DFT results

| crystal | system | method | remark | surface energy (mean of both faces, relative to the crystal and free NH3 and H2O at 0 K) [J/m2] | energy relative to the bulk monoclinic (P21/c) phase and free NH3 and H2O at 0 K [meV per cation] | energy change from the bare film (per O replaced by NH, taking up NH3 and giving off H2O, negative if favorable) [eV] |
|---|---|---|---|---|---|---|
| freestanding HfO2 membrane with (001) faces and 6 cation layers, derived from the tetragonal P42/nmc polymorph | indexed on a 3.6 × 3.6 × 5.2 Å cell, with 1 × (O replaced by NH) on each face per 25 Å² cell | HSE06 on r2SCAN+rVV10 geometries | not checked against measurements; it may have no barrier to the lower form; only metastable | 1.9 | 665.9 | 0.959 |